Within r²SCAN, Pd5Au6Sn (space group Immm) is found to have a C_abs/V of a small sphere in water (400–700 nm) of 22 μm²/μm³ and a C_abs/V of a small sphere in water (700–1350 nm) of 4.6 μm²/μm³.

MnNiCu2 (space group I-4m2) was studied in r²SCAN, where its C_abs/V of a small sphere in water (400–700 nm) equals 16 μm²/μm³ and its C_abs/V of a small sphere in water (700–1350 nm) equals 5.8 μm²/μm³.

Sr2PdAu7 (space group P-4m2) was studied in r²SCAN, where its C_abs/V of a small sphere in water (400–700 nm) equals 23 μm²/μm³ and its C_abs/V of a small sphere in water (700–1350 nm) equals 7.7 μm²/μm³.

Within r²SCAN, Pd2PtGa2 (space group Cmc21) is found to have a C_abs/V of a small sphere in water (400–700 nm) of 17 μm²/μm³ and a C_abs/V of a small sphere in water (700–1350 nm) of 5.5 μm²/μm³.